Computed values

Compound, Functional, Remark, ΦBn [eV], ΦBp [eV], measured
Fm-3m Pb(111) on P-3m1 PtS2(0001), r2SCAN+rVV10 with HSE06 band edges, this method failed a lab check: a barrier's change between two metals on one substrate, 0.421, 0.779, -
hexagonal Mg(0001)/trigonal Li2CeN2(0001) stack, r2SCAN+rVV10 with HSE06 band edges, this method failed a lab check: a barrier's change between two metals on one substrate, 1.13, 1.55, -
CdS(0001) contacted by Sm, r2SCAN with HSE06 band edges, this method failed a lab check: a barrier's change between two contacts on one III–V crystal; this method failed a lab check: a barrier's change between two nitrides or other such compounds on Si or Ge; 4f levels left out, -0.168, 2.33, -
fcc Al(111)/chalcopyrite CuInTe2(110) stack, r2SCAN+rVV10 with HSE06 band edges, this method failed a lab check: a barrier's change between two metals on one substrate, 0.300, 0.531, -
Si(111) contacted by TiSi2, r2SCAN with HSE06 band edges, -, 0.455, 0.664, "TiSi2 on Si: Schottky barrier for electrons = 0.6 eV (n-type Si, C54 TiSi2 contact), Schottky barrier for holes = 0.51 eV (p-type)"
tetragonal Ta2B(101)/trirutile ZnSb2O6(100) stack, r2SCAN+rVV10 with HSE06 band edges, this method failed a lab check: a barrier's change between two metals on one substrate, -0.592, 3.40, -
cubic AuZn(100)/cubic Rb2TeCl6(100) stack, r2SCAN+rVV10 with HSE06 band edges, this method failed a lab check: a barrier's change between two metals on one substrate, 0.624, 2.45, -
fluorite-type NiSi2(111)/cubic Si(111) stack, r2SCAN+rVV10 with HSE06 band edges, this method failed a lab check: a barrier's change between two metals on one substrate, 0.583, 0.533, "NiSi2 on Si: Schottky barrier for electrons = 0.66 eV (earlier reports, (111) and (100) substrates), Schottky barrier for holes = 0.45 eV (single crystal, (110) face, p-type, (110) silicide, 7-fold coordinated interface)"